crystal & case & theory & remark & result \\
\hline
bare monoclinic ZrO2(-111) & C atom (in C12H10Co2O6; bonded to O, C and 2 Co) of reacted dicobalt hexacarbonyl tert-butylacetylene (rearranged), coverage 0.75 per nm² & HSE06 ΔSCF on r2SCAN+rVV10 geometries & not checked against measurements; other products may be lower; less sure, as electrons probably drifted into a level that the hole pulls down & core-level C 1s binding-energy shift (relative to C bonded to O and Co in gaseous CCTBA, a mean over 6 such atoms) -1.80 eV \\
hydroxylated (0001) surface of α-Al$_{2}$O$_{3}$ with a bridging OH density of 15.3 nm⁻² & C atom (in C8H17Cu2N2; bonded to 2 N and C) of the adsorbed product of the step O-H* + [Cu(iPr-amd)]2 → O-Cu2(iPr-amd)* + HiPr-amd (iPr-amd = N,N'-diisopropylacetamidinato), areal coverage of 0.73 per square nanometer & r2SCAN ΔSCF on r2SCAN+rVV10 geometries & not checked against measurements; the product may have lower forms; less sure, as electrons probably drifted into a level that the hole pulls down & core-level C 1s binding-energy shift (relative to C bonded to 2 N and C in gaseous [Cu(iPr-amd)]2) -0.67 eV; final-state (screening) part of the C 1s shift (relative to C bonded to 2 N and C in gaseous [Cu(iPr-amd)]2) -0.65 eV \\
bare CoSi2(111), ending in a Si-Co-Si trilayer & C atom (bonded to 3 H and N) of intact adsorbed HNEtMe, coverage 0.91 per nm² & r2SCAN ΔSCF on r2SCAN+rVV10 geometries & not checked against measurements & core-level C 1s binding-energy shift (relative to C bonded to 3 H and N in gaseous HNEtMe, after adding the adsorbate-free surface's work function) -0.02 eV; initial-state part of the C 1s shift (relative to C bonded to 3 H and N in gaseous HNEtMe, after adding the adsorbate-free surface's work function) 2.21 eV; final-state (screening) part of the C 1s shift (relative to C bonded to 3 H and N in gaseous HNEtMe, after adding the adsorbate-free surface's work function) -2.23 eV \\
(2×2)-O_hcp/Ru(0001) at θ_O = 0.25 & C atom (bonded to 2 H, C and P) of intact adsorbed BuPO3H2, areal coverage of 0.57 per square nanometer & r2SCAN ΔSCF on r2SCAN+rVV10 geometries & not checked against measurements & core-level C 1s binding-energy shift (relative to C bonded to 2 H, C and P in gaseous BuPO3H2, after adding the adsorbate-free surface's work function) -0.55 eV; initial-state part of the C 1s shift (relative to C bonded to 2 H, C and P in gaseous BuPO3H2, after adding the adsorbate-free surface's work function) 0.82 eV; final-state (screening) part of the C 1s shift (relative to C bonded to 2 H, C and P in gaseous BuPO3H2, after adding the adsorbate-free surface's work function) -1.37 eV \\
α-cristobalite SiO2(101) with 4.9 single silanols per nm² & C atom (in C4H12NO3Si; bonded to 3 H and O) of the adsorbed product of the step O-SiMe2(NMe2)* + O3 → O-SiMe(NMe2)(OOOMe)* (earlier: SiMe2(NMe2)2 binds at O-H and loses NMe2 as HNMe2), coverage 0.61 per nm² & r2SCAN ΔSCF on r2SCAN+rVV10 geometries & not checked against measurements; the product may have lower forms & C 1s binding energy shift relative to C bonded to 3 H and one Si in gas-phase SiMe2(NMe2)2 2.01 eV; initial-state term of the carbon 1s core-level shift (CLS), taking carbon bonded to 3 H and Si in an isolated (CH₃)₂Si[N(CH₃)₂]₂ molecule as zero 2.32 eV; final-state screening contribution to the C 1s core-level shift vs C bound to 3 H and one Si in gaseous bis(dimethylamino)dimethylsilane -0.31 eV \\
bare m-HfO$_{2}$(001) surface & C atom (bonded to 3 H and C; one of 2 alike) of intact adsorbed AlMe2(OiPr), areal coverage of 0.95 per square nanometer & HSE06 ΔSCF on r2SCAN+rVV10 geometries & not checked against measurements; the surface is metastable, as it has a lower form; at best metastable, as a reacted form is lower; a bond of the surface opens & C 1s CLS (zero at C attached to 3 H and C in gas-phase Me2AlOiPr) -0.18 eV \\
hydroxylated wurtzite ZnO(0001) (5.6 bridging OH/nm²) & C atom (in C2H5O; bonded to 2 H, O and C) of the adsorbed product of the step OH* + EtOH → OEt* + H2O, areal coverage of 0.92 per square nanometer & HSE06 ΔSCF on r2SCAN+rVV10 geometries & not checked against measurements; the slab has an unscreened polarization field; the product may have lower forms & C 1s CLS relative to the free EtOH molecule, C bound to 2 H, O and C -2.39 eV \\
hydroxylated anatase TiO$_{2}$(001) slab with 4.7 terminally bound OH per nm² of surface & C atom (bonded to 3 H and Ga; one of 3 alike) of intact adsorbed GaMe3, areal coverage of 0.78 per square nanometer & HSE06 ΔSCF on r2SCAN+rVV10 geometries & not checked against measurements; the real surface's full reconstruction is left out & ΔE$_{B}$(C 1s) relative to gas-phase TMGa (C bound to 3 H and Ga) -1.05 eV \\
Ni(111) (clean surface) & C atom (in CO; bonded to O, and to 3 Ni of the surface) of reacted Mo(CO)6 (split into C5MoO5 (on Ni) and CO (on Ni)), areal coverage of 1.20 per square nanometer & r2SCAN ΔSCF on r2SCAN+rVV10 geometries & not checked against measurements; other products may be lower & C 1s core-level shift (work function of the adsorbate-free surface added) with respect to C bound to O and Mo in gaseous molybdenum hexacarbonyl -3.23 eV; initial-state part of the C 1s shift (relative to C bonded to O and Mo in gaseous hexacarbonylmolybdenum, after adding the adsorbate-free surface's work function) -0.38 eV; final-state (screening) part of the C 1s shift (relative to C bonded to O and Mo in gaseous hexacarbonylmolybdenum, after adding the adsorbate-free surface's work function) -2.85 eV \\
clean (10$\bar{1}$0)-oriented GaN surface & C atom (in C6H16NSi; bonded to H, 2 C and N; one of 2 alike) of reacted SiH3(NiPr2) (split into C6H16NSi (on Ga and N) and H (on Ga)), areal coverage of 1.01 per square nanometer & PBEsol ΔSCF on r2SCAN+rVV10 geometries & not checked against measurements; other products may be lower & core-level C 1s binding-energy shift (relative to C bonded to H, N and 2 C in gaseous SiH3(NiPr2)) 0.03 eV \\
OH-terminated amorphous InGaZnO$_{4}$ (6.9 OH nm⁻²) & C atom (in C6H15O3Ti; bonded to H, O and 2 C; one of 2 alike) of the adsorbed product of the step O-Ti(OiPr)3* + H2O → O-Ti(OH)(OiPr)2* + iPrOH (earlier: Ti(OiPr)4 binds at O-H and loses OiPr as iPrOH), areal coverage of 0.86 per square nanometer & HSE06 ΔSCF on r2SCAN+rVV10 geometries & not checked against measurements; one small patch, and a learned potential made the glass; the surface is metastable, as it has a lower form; the product may have lower forms & core-level C 1s binding-energy shift (relative to C bonded to H, O and 2 C in gaseous Ti(OiPr)4) -0.35 eV \\
OH-terminated amorphous Ta$_{2}$O$_{5}$ (4.7 OH nm⁻²) & C atom (bonded to 3 H and O) of intact adsorbed MeOH, areal coverage of 0.79 per square nanometer & HSE06 ΔSCF on r2SCAN+rVV10 geometries & not checked against measurements; one small patch, and a learned potential made the glass; the surface is metastable, as it has a lower form & C 1s binding energy shift relative to C bonded to 3 H and O in gas-phase methanol -0.84 eV \\
Pt(111) (clean surface) & C atom (in C11H10Co2O5; bonded to O and Co; C-O 1.14 Å, C-Co 1.72 Å) of the adsorbed product of the step CCTBA → CO* + C11H10Co2O5* (CCTBA dissociates at its Co-C bond), areal coverage of 0.94 per square nanometer & r2SCAN ΔSCF on r2SCAN+rVV10 geometries & not checked against measurements; the program warned about the relaxation's electronic state; the product may have lower forms & core-level C 1s binding-energy shift (relative to C bonded to O and Co in gaseous CCTBA, a mean over 6 such atoms, after adding the adsorbate-free surface's work function) -1.26 eV; initial-state part of the C 1s shift (relative to C bonded to O and Co in gaseous CCTBA, a mean over 6 such atoms, after adding the adsorbate-free surface's work function) 1.00 eV; final-state (screening) part of the C 1s shift (relative to C bonded to O and Co in gaseous CCTBA, a mean over 6 such atoms, after adding the adsorbate-free surface's work function) -2.26 eV \\
bare β-Si3N4(0001) & C atom (in C2H5; bonded to 2 H and C, and to Si of the surface; one of 3 alike) of reacted AlEt3 (split into Al (on N) and 3 × C2H5 (on Si)), coverage 0.67 per nm² & HSE06 ΔSCF on r2SCAN+rVV10 geometries & not checked against measurements; the surface is metastable, as it has a lower form; other products may be lower & ΔBE(C 1s) vs. C bonded to 2 H, C and Al in AlEt3(g) 0.32 eV \\
clean Si(100)-p(2×2) with buckled dimers & C atom (bonded to 3 H and Pt; C-Pt 2.05 Å) of intact adsorbed Pt(MeCp)Me3, areal coverage of 0.85 per square nanometer & HSE06 ΔSCF on r2SCAN+rVV10 geometries & not checked against measurements; partly dissociated, with a bond stretched by over 18%; at best metastable, as a reacted form is lower & core-level C 1s binding-energy shift (relative to C bonded to 3 H and Pt in gaseous Pt(MeCp)Me3) -0.59 eV \\
clean (001)-oriented C54 TiSi$_{2}$ surface & C atom (in C9H24N3Ti; bonded to 3 H and N; C-N 1.44 Å) of reacted Ti(NEtMe)4 (split into C9H24N3Ti (on Si and Ti) and C3H8N (on Ti)), areal coverage of 0.64 per square nanometer & r2SCAN ΔSCF on r2SCAN+rVV10 geometries & not checked against measurements; the thin slab distorts; the surface is metastable, as it has a lower form; other products may be lower & core-level C 1s binding-energy shift (relative to C bonded to 3 H and N in gaseous Ti(NEtMe)4, a mean over 4 such atoms, after adding the adsorbate-free surface's work function) -1.17 eV; initial-state part of the C 1s shift (relative to C bonded to 3 H and N in gaseous Ti(NEtMe)4, a mean over 4 such atoms, after adding the adsorbate-free surface's work function) 1.03 eV; final-state (screening) part of the C 1s shift (relative to C bonded to 3 H and N in gaseous Ti(NEtMe)4, a mean over 4 such atoms, after adding the adsorbate-free surface's work function) -2.20 eV \\